Computed values

r²SCAN gives a Zn atom (neighbours O at 1.94, 1.95, 1.98 and 2.08 Å; nearest metal Zn at 2.69 Å) in amorphous In-Zn mixed oxide with a molar In-to-Zn ratio of 1:5 (defect-free quenched configuration #3) (remark: not checked against measurements; a learned potential made the glass) an initial-state ΔBE(Zn 1s) vs. the Zn mean in the defect-free film of 0.12 eV.

r²SCAN predicts that a Zn atom (bonded to 4 O; 3.86 Å from the defect) at an O vacancy (charge 0; the missing O was bonded to 2 Ga and 1 Zn; nearest metals Ga at 1.5 Å, Ga at 1.6 Å, Zn at 2.3 Å, Zn at 3.3 Å and Ga at 3.6 Å) in amorphous Ga-Zn mixed oxide with a molar Ga-to-Zn ratio of 1:1 (remark: not checked against measurements; a learned potential made the glass; with the core hole its sign may differ) has an initial-state ΔBE(Zn 1s) vs. the Zn mean in the defect-free film of 0.18 eV and an initial-state chemical shift of the Zn 1s XPS binding energy from the same atom's defect-free value of 0.20 eV.

r²SCAN predicts that a Zn atom (bonded to 4 O; to 5 O without the defect; 3.69 Å from the defect) at interstitial H (charge -1; as H on metal; nearest metals Zn at 1.6 Å, Zn at 1.7 Å, In at 3.0 Å, Zn at 3.0 Å and In at 3.1 Å) in amorphous In-Zn oxide (In:Zn = 1:3) (remark: not checked against measurements; a learned potential made the glass; the structure isn't a minimum in HSE06; usually not the lowest form at this charge; without the cell's charged background, about 0.2 eV higher per unit of positive charge; with the core hole its sign may differ) has an initial-state ΔBE(Zn 1s) vs. the Zn mean in the defect-free film of -0.26 eV and an initial-state chemical shift of the Zn 1s XPS binding energy from the same atom's defect-free value of -0.04 eV.

r²SCAN gives a Zn atom (bonded to 4 O; 2.96 Å from the defect) at an O vacancy with one H 3.9 Å away (charge -1; as H on metal; the missing O was bonded to 1 Ga and 3 Zn; the metals nearest to the vacant site are Zn at 1.5 Å, Zn at 1.6 Å, Zn at 1.8 Å, Zn at 2.0 Å and Zn at 3.3 Å) in amorphous Ga-Zn mixed oxide with a molar Ga-to-Zn ratio of 1:2 (remark: not checked against measurements; a learned potential made the glass; metals trap two of the electrons, and in HSE06 such forms are almost never as stable as charge +1; without the cell's charged background, about 0.2 eV higher per unit of positive charge; with the core hole its sign may differ) an initial-state ΔBE(Zn 1s) vs. the Zn mean in the defect-free film of -0.18 eV and an initial-state chemical shift of the Zn 1s XPS binding energy from the same atom's defect-free value of -0.14 eV.

r²SCAN gives a Zn atom (bonded to 3 O and 1 H; to 4 O without the defect; 1.67 Å from the defect) at interstitial H (charge -1; as H on metal; nearest metals Zn at 1.6 Å, Zn at 1.7 Å, Zn at 2.8 Å, Zn at 3.1 Å and Zn at 3.2 Å) in amorphous Ga-Zn mixed oxide with a molar Ga-to-Zn ratio of 1:5 (remark: not checked against measurements; a learned potential made the glass; usually not the lowest form at this charge; includes a lasting rearrangement of the glass; without the cell's charged background, about 0.2 eV higher per unit of positive charge; with the core hole its sign may differ) an initial-state ΔBE(Zn 1s) vs. the Zn mean in the defect-free film of 0.46 eV and an initial-state chemical shift of the Zn 1s XPS binding energy from the same atom's defect-free value of 0.31 eV.

r²SCAN predicts that a Zn atom (bonded to 4 O; 3.86 Å from the defect) at interstitial H (charge -1; as H on metal; nearest metals Zn at 1.6 Å, In at 1.8 Å, Zn at 2.3 Å, Zn at 3.3 Å and In at 3.4 Å) in amorphous In-Zn oxide (In:Zn = 1:2) (remark: not checked against measurements; a learned potential made the glass; usually not the lowest form at this charge; without the cell's charged background, about 0.2 eV higher per unit of positive charge; with the core hole its sign may differ) has an initial-state ΔBE(Zn 1s) vs. the Zn mean in the defect-free film of -0.09 eV and an initial-state chemical shift of the Zn 1s XPS binding energy from the same atom's defect-free value of -0.19 eV.

r²SCAN predicts that a Zn atom (bonded to 4 O; 2.59 Å from the defect) at interstitial H (charge +1; as a hydroxyl; nearest metals Zn at 2.4 Å, Zn at 2.4 Å, Zn at 2.4 Å, Zn at 2.6 Å and In at 2.7 Å) in amorphous In-Ga-Zn oxide (In:Ga:Zn = 1:1:4) (remark: not checked against measurements; a learned potential made the glass; includes a lasting rearrangement of the glass; without the cell's charged background, about 0.2 eV higher per unit of positive charge; with the core hole its sign may differ) has an initial-state ΔBE(Zn 1s) vs. the Zn mean in the defect-free film of 0.46 eV and an initial-state chemical shift of the Zn 1s XPS binding energy from the same atom's defect-free value of 0.03 eV.

r²SCAN predicts that a Zn atom (bonded to 4 O; 3.98 Å from the defect) (the lower in shift of 2 such) at an O vacancy (charge +2; the missing O was bonded to 3 In and 1 Zn; nearest metals In at 2.2 Å, Zn at 2.4 Å, In at 2.4 Å, In at 2.5 Å and Zn at 2.8 Å) in amorphous oxide with a metal composition of In:Ga:Zn = 2:1:3 (remark: not checked against measurements; a learned potential made the glass; without the cell's charged background, about 0.2 eV higher per unit of positive charge; with the core hole its sign may differ) has an initial-state ΔBE(Zn 1s) vs. the Zn mean in the defect-free film of 0.13 eV and an initial-state chemical shift of the Zn 1s XPS binding energy from the same atom's defect-free value of 0.23 eV.